According to r2SCAN+rVV10, a neutral W-on-Mo antisite (site 1 of 2) in WMo3Se6Te2 (space group P-6m2) (36-atom cell) has a mean outward shift of the defect site's first shell of neighbours of -0.003 Å and a largest shift of a host atom of 0.005 Å.
According to optPBE-vdW, a (110) slab of NiCoFe (space group No. 123) (3.5 Å film) has a computed band gap of 0.0 eV.
According to LDA, a sheet of Fe2Ga2S5 (space group P63/mmc) (2 layers) (remark: not the ground state) has a magnetic moment of 0.8 μB/atom.
At the N12 level, Fe substituting for Nb in NbTe4 (space group C2/c) (1 in 6) (remark: doubtful: the moment doesn't fit the electron count, so bands are partly filled on this k-mesh) shows a net spin moment of the cell of 2.553 μB and a largest spin moment on one atom of 2.276 μB.
At the WC level, a (010) slab of TiLi2O3 (space group No. 15) (4.3 Å film) shows an ionization potential of 5.9 eV.
According to HSE06, In2Ni2Rh4BC (space group No. 139) has a formation energy of -0.4 eV/atom.
According to r2SCAN, CdZn2Pd3Y3 (space group No. 38) has a formation energy of -0.8 eV/atom.
At the LC-ωPBE level, Si substituting for Ge in ZnGePAs (space group I212121) (1 in 8) shows a computed widest gap near the Fermi level of 5.950 eV and a computed gap between filled and empty levels of 5.950 eV.
At the PBEsol level, a (100) slab of SnNi2Tb2 (space group No. 127) (7.2 Å film) shows a work function of 3.0 eV.
At the LDA level, the (100) surface of CoPSe (space group P21/c) (16.6 Å film) shows an electron affinity of 5.0 eV.
According to LDA, Si2PN (space group No. 10) (remark: doubtful: it includes the strain energy of another functional's geometry) has an energy of mixing from SiN and SiP in the Pnnm structure of 238.2 meV/atom.
According to r2SCAN+rVV10, the Bi_Se defect in Ag3NO3Se (space group No. 161) (1 in 4) has a net spin moment of the cell of 1 μB and a largest spin moment on one atom of 0.142 μB.
At the rev-vdW-DF2 level, the Se_Te defect (site 2 of 5) in La4SbTe7 (space group No. 115) (1 in 14) (remark: doubtful) shows a density of states within about 0.4 eV of the Fermi level of 0.207 states/eV per atom.
At the WC level, a (101) slab of α-cristobalite SiO2 (4.1 Å film) shows an electron affinity of 2.3 eV. Measurements on SiO2 (amorphous) find an electron affinity of 0.9 eV (300 K, approximate).
At the PBEsol level, a (11-20) slab of Ni2IrSb6 (space group No. 162) (9.9 Å film) shows a work function of 4.6 eV.
At the r2SCAN+rVV10 level, a (010) slab of NiY2Ge (space group No. 11) (6.1 Å film) shows a density of states within about 0.2 eV of the Fermi level of 0.532 states/eV per atom.